Simulation summary

Q: What does LDA give for N-doped antipolar Pbca HfO2 (6.25% of anion sites) with charge-compensating vacancies on 3.12% of the O sites (unstrained Hf32O58N4 supercell) (remark: not checked against measurements)?
A: The calculated band gap (counting any defect levels) is 2.94 eV.

Q: What does HSE06 on r2SCAN geometries give for an O atom (bonded to 3 In; 3.19 Å from the defect) at interstitial H (charge +1; as a hydroxyl; nearest metals In at 2.6 Å, In at 2.6 Å, In at 3.0 Å, In at 3.1 Å and In at 3.2 Å) in amorphous In-Ga-Zn-O (In:Ga:Zn = 10:1:1) (remark: such values missed their lab check; a learned potential made the glass; includes a lasting rearrangement of the glass)?
A: The C_Q (e²qQ/h) of ¹⁷O is -4.38 MHz.